Computed values

amorphous Ge47Te27Se26; r2SCAN+rVV10 (remark: a learned potential made the glass; this method failed its lab check; its conductivities tend to be low); κ$_{AF}$ at 300 K 0.172 W/mK; thermal diffusivity a (T = 300 K) 0.125 mm²/s